{"compound": "aqueous [Pb(C2H7NO)2(H2O)2]²⁺", "system": "pentagonal pyramidal, singlet, ligand bound by 2 alcohol OH and 2 amine N, protonated at coordinated alcohol O ×2; ligand, in any protonation state: ethanolamine", "method": "B3LYP-D4/C-PCM with 12 explicit outer waters", "mean bond length from Pb to the ligand's amine N [Å]": 2.535, "mean bond length from Pb to the ligand's alcohol OH [Å]": 2.671, "mean bond length from Pb to water [Å]": 2.830, "number of hydrogen bonds donated to the outer waters": 7, "number of hydrogen bonds accepted from the outer waters": 4}